DFT results

Within r2SCAN+rVV10, a free-standing (001) film of 6 cation layers cut from β (C2/m) Ga2O3 (indexed on a 12.2 × 3.0 × 5.8 Å cell, bare) (remark: not checked against measurements) is found to have a mean bond length in cation layer 1 (counted from the surface, mean of both faces) of 1.923 Å, a mean bond length in cation layer 2 (counted from the surface, mean of both faces) of 1.923 Å and a mean bond length in cation layer 3 (counted from the surface, mean of both faces) of 1.926 Å.
CH2OH(ads) → CHOH(ads) + H(ads) on the W(110) surface was studied in rev-vdW-DF2 (remark: not checked against measurements), where its reaction energy (each species adsorbed separately) equals -0.32 eV.
Within B2GP-PLYP-D3(BJ)//ωB97X-D3(BJ), the reaction PtOF(g) + e⁻ → PtF⁺(g) + O⁻(g) + e⁻ (remark: not checked against measurements; a ground state's spin is unsure) is found to have a thermochemical threshold energy at 0 K of 12.91 eV.
one I-for-Si substitution 0.5 Å deep in tetragonal WSi2(112) with Si termination (I does not stay on-site when relaxed) was studied in r2SCAN+rVV10 on rescaled rev-vdW-DF2 geometries (remark: the same calculation in rev-vdW-DF2 missed its lab check on pure metals), where its substitution energy (I taken from gaseous HI minus ½ H2, Si returned to solid Si) equals -0.72 eV and its segregation energy (from the like site 4.4 Å deep, negative if this site is favored) equals -5.29 eV.
Within optB88-vdW//rev-vdW-DF2, SiH3SiH2 adsorbed on Rh(211) (remark: the same calculation in rev-vdW-DF2 missed its lab check; some starts fell apart, so it may be short-lived) is found to have a formation energy (against SiH4(g) and H2(g)) of -2.47 eV.
A Ga atom (neighbours O at 1.90, 1.92, 1.94, 1.95 and 2.02 Å; H at 2.07 Å; nearest metal Ga at 2.90 Å; 2.07 Å from the defect) at interstitial H (charge 0; as H on metal; nearest metals Ga at 2.1 Å, Ga at 2.1 Å, Ga at 2.6 Å, Ga at 3.0 Å and Ga at 3.1 Å) in amorphous ternary oxide containing indium and gallium in a mole ratio of 1 to 5 was studied in HSE06 on r2SCAN geometries (remark: a learned potential made the glass; this method's Ga and In couplings were 30 to 70% too small in two measured radicals; the isotropic part lacks core polarization; this form is never the stable one in HSE06), where its isotropic ⁶⁹Ga hyperfine coupling equals -121 MHz, its principal ⁶⁹Ga hyperfine value (smallest in size) equals -105 MHz, its principal ⁶⁹Ga hyperfine value (middle in size) equals -128 MHz and its principal ⁶⁹Ga hyperfine value (largest in size) equals -130 MHz.
the reactant complex of the gas-phase oxidative addition MoCp(CO)(NO) + HI → MoHCpI(CO)(NO) (singlet) was studied in ωB97M-V//ωB97X-D3(BJ) (ωB97X-V for some structures) (remark: not checked against measurements), where its enthalpy at 298 K relative to the separated reactants equals -94.1 kJ/mol.
Within HSE06 hybrid DFT, interstitial H near the interface of SiO2 on Si(110) (0.2 Å into the Si from interface 1, bonded to 1 Si at charge +1, bonded to 1 Si at charge -1) (remark: one site in one model; one charge is only metastable; this method missed its lab check) is found to have a transition level above valence band of Si (+1/0) of 1.40 eV, a transition level below conduction band of Si (+1/0) of -0.28 eV, a transition level above valence band of amorphous SiO2 (+1/0) of 4.94 eV and a transition level below conduction band of amorphous SiO2 (+1/0) of 2.54 eV.
Within PBEsol + Landauer transport, the Σ3 (110)/(114)[1-10] asymmetric tilt grain boundary in fluorite CoSi2 (remark: the same calculation in r2SCAN missed its lab check on pure metals' clean boundaries; a lower structure may exist) is found to have a specific resistance of 1.64 fΩ m², a mean electron reflection probability of 57.0 % and a Landauer conductance per area of 0.3467 ×10¹⁵ S/m².
Si2Cl6(a) → SiCl2SiCl3(a) + Cl(a) on the Si-terminated (110) face of Mo3Si was studied in RPBE//rev-vdW-DF2 (remark: not checked against measurements), where its reaction energy (each species adsorbed separately) equals -1.27 eV.
Within HSE06 (partly with r2SCAN force constants) + T-matrix and Boltzmann transport, Ti on C's site in 4H-SiC (P63mc) (4H polytype, hexagonal (h) C site, charge +2, Ti relaxed off the site, like an interstitial beside a vacancy, no free-carrier scattering, 1e20 defects/cm³, averaged over directions) (remark: the same calculation in r2SCAN missed its lab check on dopants that give free carriers; the defect's scattering is probably a little low; from a small supercell, whose images affect the defect strongly) is found to have a lattice thermal conductivity at 300 K (free paths limited by boundaries to 20 nm) of 21.0 W/(m K), a lattice thermal conductivity at 300 K (free paths limited by boundaries to 100 nm) of 39.0 W/(m K) and a lattice thermal conductivity at 300 K (free paths limited by boundaries to 1000 nm) of 68.4 W/(m K).
The reaction Hf(HCOO)3* + HCOOH(g) → Hf(HCOO)4* + H* (on O) at a top Hf atom (originally bonded to 5 O) on a-HfO2 surface, no adsorbates (simulation cell with a 1.19 nm² cross-section parallel to the surface) was studied in HSE06-D3(BJ)//r2SCAN+rVV10 (remark: not checked against measurements; a state may be metastable; one patch of a glass that a learned potential made), where its reaction energy of the ligand's uptake equals -1.31 eV.
Within RPBE//rev-vdW-DF2, AlCl3 adsorbed on Al/Co-terminated CoAl(110) (remark: the same calculation in rev-vdW-DF2 missed its lab check on binding energies; some starts fell apart, so it may be short-lived) is found to have a harmonic free energy of adsorption at 10 Pa (200 °C) of 0.26 eV, a harmonic free energy of adsorption at 10 Pa (300 °C) of 0.50 eV and a harmonic free energy of adsorption at 10 Pa (400 °C) of 0.74 eV.
the electron-induced ion-pair dissociation of gaseous TiF4(NH3) into NH3⁺ and TiF4⁻ was studied in r2SCAN-D4//ωB97X-D3(BJ) (remark: not checked against measurements), where its thermochemical threshold energy at 0 K equals 9.55 eV.
An O atom (of a hydroxyl; neighbours Ga at 2.02 Å (which has 5 O), Zn at 2.02 Å (5 O), Ga at 2.08 Å (5 O); H at 0.970 Å; 0.97 Å from the defect) at interstitial H (charge +1; as a hydroxyl; nearest metals Ga at 2.4 Å, Ga at 2.7 Å, Zn at 2.7 Å, Ga at 2.8 Å and Ga at 3.2 Å) in non-crystalline InGaZnO4 (spectrum broadened by 1 eV, photon energies calibrated using the experimental ZnO peak) was studied in r2SCAN with a full core hole (remark: such values missed their lab check; a learned potential made the glass; includes a lasting rearrangement of the glass), where its onset of the O K-edge absorption (where the cross-section reaches 0.25 Mb) equals 534.15 eV, its centroid of the O K-edge absorption (over 528 to 548 eV) equals 539.83 eV, its peak energy of the O K-edge absorption (1st of 2 peaks) equals 536.3 eV and its peak energy of the O K-edge absorption (2nd of 2 peaks) equals 542.8 eV.
Within DFT (PBEsol), N at the asymmetric 82° grain boundary (-1 3 -2)/(-1 0 1) in C54 TiSi2 (lowest arrangement found, 4.97 solute atoms per nm², with a the shortest axis and c the longest) (remark: not checked against measurements; the solute changed the boundary's structure; a lower structure may exist) is found to have a segregation energy from its most stable site in bulk TiSi2 (negative if bound) (mean per solute atom) of -1.33 eV.
cerium-doped tetragonal-phase ZrO2 (P42/nmc), doping level 6.25% of cation sites (fully relaxed, single Zr30Ce2O64 SQS) was studied in HSE06 hybrid DFT (remark: the same calculation in r2SCAN+rVV10 missed its lab check), where its mean static permittivity (at fixed strain) equals 51.6, its lowest principal static permittivity (at fixed strain) equals 19.4, its middle principal static permittivity (at fixed strain) equals 66.8 and its highest principal static permittivity (at fixed strain) equals 68.6.
Within r2SCAN meta-GGA, N_{O}–H_{i} in α-quartz silica (P3_221) (most stable geometry for each charge state) (remark: not checked against measurements) is found to have a lowest principal value of the elastic dipole (positive if it expands the crystal) (charge 0) of -0.3 eV, a middle principal value of the elastic dipole (positive if it expands the crystal) (charge 0) of 0.4 eV and a highest principal value of the elastic dipole (positive if it expands the crystal) (charge 0) of 3.6 eV.
Within r2SCAN+rVV10//PBE0-D3(BJ), the gas-phase reaction WO2Cl2 → WO2Cl + Cl is found to have a reaction enthalpy at 298 K of 458.1 kJ/mol.
An In atom (bonded to 6 O; 2.50 Å from the defect) at an O vacancy holding two H (charge +2; as one H on metal and a hydroxyl; the missing O was bonded to 4 In; nearest metals In at 2.1 Å, In at 2.2 Å, In at 2.3 Å, In at 2.3 Å and In at 3.4 Å) in amorphous multicomponent oxide with In, Ga and Zn cations in a mole ratio of 10:1:1 was studied in r2SCAN meta-GGA (remark: not checked against measurements; a learned potential made the glass; without the cell's charged background, about 0.2 eV higher per unit of positive charge; with the core hole its sign may differ), where its initial-state In 1s binding-energy shift (relative to its element's mean in the defect-free film) equals 0.03 eV and its initial-state In 1s binding-energy shift (relative to the same atom without the defect) equals 0.27 eV.
the Mo + Ir system (two neutral atoms in free space) (lowest-lying state found, measured from the free-atom dissociation limit) was studied in scalar-relativistic LDA (remark: not checked against measurements), where its interaction energy (0.35 Å apart) equals 10765.2 eV, its interaction energy (0.4 Å apart) equals 7383.7 eV, its interaction energy (0.45 Å apart) equals 5143.2 eV, its interaction energy (0.5 Å apart) equals 3634.2 eV, its interaction energy (0.6 Å apart) equals 1953.4 eV and its interaction energy (0.7 Å apart) equals 1122.8 eV.
A surface N atom (bonded to 2 H and Al, and to Al of the adsorbate; accepting an H bond from N, donating 2 H bonds to N; 0.1 Å above the adsorbate-free surface's top heavy atom) beside intact adsorbed AlMe3 on AlN(0001) with 75% NH2 and 25% NH3 on the top-layer Al sites (surface coverage 1.00 nm⁻²) was studied in r2SCAN on r2SCAN+rVV10 geometries (remark: the slab has an unscreened polarization field), where its Bader charge of N (ground state) equals -1.75 e and its Bader charge of N (with the core hole, counting its charge) equals -1.51 e.
Within harmonic transition-state theory on r2SCAN+rVV10//rev-vdW-DF2, the reaction RhCl(PF3)2* + Al* → Rh(PF3)2* + AlCl* on Al/Rh-terminated RhAl(110) (remark: the same calculation in rev-vdW-DF2 missed its lab check on barriers) is found to have a log10 of the forward rate constant in s⁻¹ (200 °C, per site at unit coverages) of 10.3, a log10 of the forward rate constant in s⁻¹ (300 °C, per site at unit coverages) of 10.7, a log10 of the forward rate constant in s⁻¹ (400 °C, per site at unit coverages) of 11.0 and a log10 of the backward rate constant in s⁻¹ (300 °C, per site at unit coverages) of -4.7.
Within ωB97M-V//ωB97X-D3(BJ), gaseous GeF3(thf) (name: trifluoro(tetrahydrofuran)germanium) (remark: not checked against measurements) is found to have an adiabatic ionization energy of 6.67 eV.
L10 CuAu (J ⟂ [010] within the (100) surface plane, single crystal, Fuchs-Sondheimer-type diffuse surfaces with p = 0) was studied in RPBE + a Boltzmann size-effect model (remark: not checked against measurements; its bulk resistivity comes from a calculation that missed its lab check; the lattice has imaginary phonons at 295 K in one or more functionals), where its square-wire resistivity at 295 K (5 nm wide) equals 24.6 μΩ cm, its square-wire resistivity at 295 K (10 nm wide) equals 14.0 μΩ cm and its square-wire resistivity at 295 K (20 nm wide) equals 8.69 μΩ cm.
Within r2SCAN+rVV10, ordinary In–O bond in the vicinity of the interface of amorphous SiO2 on amorphous InGaZnO4 (1.8 Å into the amorphous InGaZnO4 from interface 1, total charge 0, reaction: among the atoms of In-O + HF, a step that breaks In-O, In-O, Zn-O, Zn-F, Zn-O and O-H and forms In-O, In-F, Zn-O, Zn-O and O-H) (remark: one path at one site in one model; a more direct path may be much lower; may include a change elsewhere in the stack; not checked against measurements) is found to have an energy of the transition state relative to the neutral site alone and HF in the gas of 0.55 eV.
Within rev-vdW-DF2, the ligand-dissociation step Mo(N(CH3)2)* ⟶ Mo* + N(CH3)2* at the Mo(110) surface (remark: this method missed its lab check) is found to have an activation barrier from the adsorbed reactant of 0.48 eV.
CH3C(CH)NC(CH3)(O)O(ads) → CH3C(CH)NC(CH3)O(ads) + O(ads) on the Cu(111) surface was studied in RPBE//rev-vdW-DF2, where its activation barrier from the adsorbed reactant equals 0.20 eV.
Within transition-state theory on PBE0-D3(BJ), the gas-phase reaction SiMe3(NMe2) + HF → SiMe2F(NMe2) + CH4 (remark: not checked against measurements; the barrier from the reactants' complex may be much higher) is found to have a log10 of the rate per molecule in s⁻¹ under 100 Pa of the co-reactant (200 °C) of -11.7, a log10 of the rate per molecule in s⁻¹ under 100 Pa of the co-reactant (300 °C) of -9.3 and a log10 of the rate per molecule in s⁻¹ under 100 Pa of the co-reactant (400 °C) of -7.6.
Within harmonic transition-state theory on optB88-vdW//rev-vdW-DF2, the reaction AlCpCl2* → AlCl2* + (Cp)* on Al/Ni-terminated NiAl(110) (remark: the same calculation in rev-vdW-DF2 missed its lab check on barriers) is found to have a log10 of the forward rate constant in s⁻¹ (200 °C) of 7.4, a log10 of the forward rate constant in s⁻¹ (300 °C) of 8.2, a log10 of the forward rate constant in s⁻¹ (400 °C) of 8.7, a log10 of the backward rate constant in s⁻¹ (300 °C, per site at unit coverages) of 10.2 and a log10 of the reaction probability per collision from the gas (300 °C) of 0.0.
Within transition-state theory on rev-vdW-DF2//r2SCAN+rVV10, the reaction Mo(MeCp)(CO)2(NO) → C8H6MoNO3* + H* (by C-H scission; Mo(MeCp)(CO)2(NO) = dicarbonyl(methylcyclopentadienyl)(nitrosyl)molybdenum) on Cu2O(100) with 5.6×10¹⁴ cm⁻² bridging OH (copper native oxide model) (cell footprint 1.43 nm², gas pressure set to 10 Pa) (remark: this method missed its lab check on sticking probabilities; a by-product's leaving isn't counted; a lower path may exist; the product can fall back, so it assumes a further step that takes 1 s; with estimated vibrations) is found to have a log10 of the net rate per site in s⁻¹, ignoring competing reactions (150 °C) of -14.5, a log10 of the net rate per site in s⁻¹, ignoring competing reactions (250 °C) of -14.5, a log10 of the net rate per site in s⁻¹, ignoring competing reactions (350 °C) of -14.6 and a log10 of the net rate per site in s⁻¹, ignoring competing reactions (450 °C) of -14.6.
Within LAK on r2SCAN geometries, a Zn atom (bonded to 5 O at 1.96 to 2.16 Å) in amorphous multicomponent oxide with In, Ga and Zn cations in a mole ratio of 4:2:3 (undefected host, quenched structure no. 4) (remark: such values missed their lab check; a learned potential made the glass) is found to have a quadrupole coupling C_Q of ⁶⁷Zn of -24.6 MHz.